r²SCAN predicts that a 2D slab of MoReS4 (biaxial in-plane strain ε = +1.5%) has an electronic DOS in a window of about ±0.2 eV centered on the Fermi energy of 0.704 states/eV per atom, a ΔE vs. the undeformed cell of 5.198 meV atom⁻¹ and a mean normal membrane stress (tension positive) of 1.567 N/m.
PBE gives ZrNbSiN [R3m] an electronic DOS in a window of about ±0.2 eV centered on the Fermi energy of 0.372 states/eV per atom and an average electron speed at the Fermi level of 4.248 10⁵ m/s.
PBEsol gives Mn3GeC [Pm-3m] an electronic DOS in a window of about ±0.2 eV centered on the Fermi energy of 0.685 states/eV per atom, a spin polarization near the Fermi level of -37.08 % and a maximum local spin moment of 0.918 Bohr magnetons.
r2SCAN+rVV10 gives SnBiSbTe4 [R3m] an electronic DOS in a window of about ±0.2 eV centered on the Fermi energy of 0.222 states/eV per atom.
LDA predicts that Cr3Os [Pm-3n] has an electronic DOS in a window of about ±0.2 eV centered on the Fermi energy of 1.394 states/eV per atom.
r²SCAN gives K3Au3Bi2 [P-6m2] an electronic DOS in a window of about ±0.2 eV centered on the Fermi energy of 0.305 states/eV per atom.
LDA gives ZrTi2N3 [I4/mmm] (-4.5% axial strain in the [100] direction) an electronic DOS in a window of about ±0.2 eV centered on the Fermi energy of 0.371 states/eV per atom.
BLYP gives TiNb [Pmm2] an electronic DOS in a window of about ±0.2 eV centered on the Fermi energy of 1.526 states/eV per atom.
PBEsol predicts that WMoN2 [P63/mmc] (+1.5% uniaxial strain along [0001], other dimensions held) has an electronic DOS in a window of about ±0.2 eV centered on the Fermi energy of 0.376 states/eV per atom, a ΔE vs. the undeformed cell of 5.336 meV atom⁻¹ and a σ (uniaxial, tension positive) of 11.68 GPa.
WC gives Mg5In [R32] (remark: doubtful) an electronic DOS in a window of about ±0.2 eV centered on the Fermi energy of 0.428 states/eV per atom.
PBEsol gives Si4GeSn3 [Cm] (-4.5% equibiaxial strain in (001), other strain components zero) an electronic DOS in a window of about ±0.2 eV centered on the Fermi energy of 0.207 states/eV per atom, a ΔE vs. the undeformed cell of 49.88 meV atom⁻¹ and a direction-averaged in-plane stress σ_ip (positive for tension) of -7.522 GPa.
In experiments on TiYO3 (Pnma) at ambient pressure, the ordered moment is 0.77 μB (powder, for Ti, low temperature, neutron diffraction). PBEsol gives TiYO3 [P3m1] (under 10 GPa pressure) an electronic DOS in a window of about ±0.2 eV centered on the Fermi energy of 0.402 states/eV per atom, a spin polarization near the Fermi level of 84.53 % and a maximum local spin moment of 0.826 Bohr magnetons.
SCAN gives TaNbRu6 [P4/mmm] (+1.5% axial strain in the [100] direction) an electronic DOS in a window of about ±0.2 eV centered on the Fermi energy of 1.118 states/eV per atom.
LAK predicts that ZrMoCoSi2 [I-4m2] has an electronic DOS in a window of about ±0.2 eV centered on the Fermi energy of 0.627 states/eV per atom, a spin polarization near the Fermi level of 10.55 % and a maximum local spin moment of 1.660 Bohr magnetons.
LDA predicts that HfTi4CN4 [Imm2] has an electronic DOS in a window of about ±0.2 eV centered on the Fermi energy of 0.359 states/eV per atom.
In experiments on Au (Fm-3m), the shear modulus is 27.6 GPa (fcc, 293 K), the Young's modulus is 74.5 GPa (fcc), the C11 is 192.44 GPa (single crystal, 296.5 K) and the C12 is 159 GPa (fcc). RPBE predicts that Au [Fm-3m] has an electronic DOS in a window of about ±0.2 eV centered on the Fermi energy of 0.290 states/eV per atom, an average electron speed at the Fermi level of 13.59 10⁵ m/s, a Hill shear modulus of 19.99 GPa, a Young's modulus (Voigt–Reuss–Hill average) of 56.79 GPa, a stiffness matrix element C11 of 131.8 GPa and a stiffness matrix element C12 of 112.9 GPa.
PBEsol gives B2 RuZr [Pm-3m] an electronic DOS in a window of about ±0.2 eV centered on the Fermi energy of 0.304 states/eV per atom and an average electron speed at the Fermi level of 5.951 10⁵ m/s.
vdW-DF2 gives HfZrTiN3 [P3m1] (+1.5% equibiaxial strain in (0001)) (remark: doubtful: the k-mesh, or the interpolation on it, may be too coarse) an electronic DOS in a window of about ±0.2 eV centered on the Fermi energy of 0.358 states/eV per atom.
PBEsol+U gives SrZr3O6 [P4/mmm] an electronic DOS in a window of about ±0.2 eV centered on the Fermi energy of 0.540 states/eV per atom.
PBE predicts that ScGe2InTe5 [P3m1] (remark: doubtful) has an electronic DOS in a window of about ±0.2 eV centered on the Fermi energy of 0.141 states/eV per atom.
GFN1-xTB (tight binding) predicts that TiMoS4 [P2/m] (remark: doubtful: it relaxed to a cell whose proportions differ from the given one's by over 8%) has an electronic DOS in a window of about ±0.2 eV centered on the Fermi energy of 1.402 states/eV per atom, a Hill shear modulus of 13.90 GPa and a Young's modulus (Voigt–Reuss–Hill average) of 37.50 GPa.
WC predicts that RuIr [R-3m] has an electronic DOS in a window of about ±0.2 eV centered on the Fermi energy of 0.913 states/eV per atom and an average electron speed at the Fermi level of 6.486 10⁵ m/s.
PBEsol predicts that NbNiAl2 [Fm-3m] (under 4.5 GPa pressure) has an electronic DOS in a window of about ±0.2 eV centered on the Fermi energy of 0.964 states/eV per atom and an average electron speed at the Fermi level of 2.879 10⁵ m/s.
r²SCAN predicts that a 2D slab of TaWS4 has an electronic DOS in a window of about ±0.2 eV centered on the Fermi energy of 0.371 states/eV per atom.